First-principles data

TiSnTe<sub>4</sub> (space group P3m1, No. 156), at the lattice parameters of ZrSnTe<sub>4</sub> | rVV10 | lowest optical phonon frequency at Γ (imaginary shown as negative) 10.44 1/cm
ZrTiVS<sub>6</sub> (space group P3m1, No. 156) | rVV10 | mean atomic volume 20.2 Å^3/atom
Ag<sub>3</sub>VTe<sub>4</sub> (space group P-43m, No. 215), ε<sub>biax</sub> = -2% in the (110) plane | HISS (remark: doubtful: the k-points may have missed a band edge, or a crossing of bands) | calculated E<sub>g</sub> 1.42 eV
Ti<sub>4</sub>PtAg (space group P4/mmm, No. 123) | r²SCAN | density of states within about 0.2 eV of the Fermi energy 0.541 states/eV per atom
Sc<sub>2</sub>PSe (space group P4/mmm, No. 123) | r²SCAN | crystallographic density D<sub>x</sub> 4.262 g cm⁻³ | avg. NN distance r<sub>NN</sub> 2.687 Å | a-axis lattice constant 3.807 Å | unit-cell edge length c 5.373 Å | mean distance d<sub>avg</sub> of the 6 nearest atoms from the P site 2.690 Å
CaInGaTe<sub>2</sub>S<sub>2</sub> (space group P1, No. 1) | PBEsol | calculated lowest direct bandgap 1.888 eV
ordered CdS<sub>0.75</sub>Se<sub>0.25</sub> (space group I4/mmm, No. 139), +2% [100] uniaxial strain, lateral dimensions fixed | r²SCAN-L | energy relative to the unstrained structure 2.471 meV per atom | uniaxial stress (tension positive) 2.299 GPa
Sb<sub>2</sub>Te (space group P4/nmm, No. 129) | r²SCAN+D3(BJ) | mean atomic volume 31.8 Å^3/atom
molybdenum diphosphide (space group C2/m, No. 12), ε<sub>biax</sub> = -1.5% in the (001) plane | PET-OMat-S (machine-learned potential) | energy relative to the unstrained structure 6.393 meV per atom | mean biaxial stress (tension positive) -4.609 GPa
AgAu<sub>5</sub>Zn<sub>4</sub> (space group C2/m, No. 12) | LDA (remark: doubtful: it includes the strain energy of another functional's geometry) | enthalpy of mixing ΔH<sub>mix</sub> from the Immm end members Au<sub>3</sub>Zn<sub>2</sub> and Ag<sub>3</sub>Zn<sub>2</sub> 0.382 meV per atom
BGa4P4Sb (space group R3m) | r²SCAN-L (remark: doubtful: it includes the strain energy of another functional's geometry) | ΔE<sub>f</sub> -0.17 eV atom⁻¹
Ti<sub>2</sub>TaMo<sub>3</sub> (space group Cmmm, No. 65), +2% [100] uniaxial strain, lateral dimensions fixed | PBEsol | density of states within about 0.2 eV of the Fermi energy 1.471 states/eV per atom | energy relative to the unstrained structure 4.911 meV per atom | uniaxial stress (tension positive) 4.916 GPa